DFT-r2SCAN gives Zr2Ta2Ru (I4/mmm) a mean net atomic charge of Zr from Bader analysis of 1.23 e, a mean net atomic charge of Ta from Bader analysis of -0.40 e and a mean net atomic charge of Ru from Bader analysis of -1.67 e.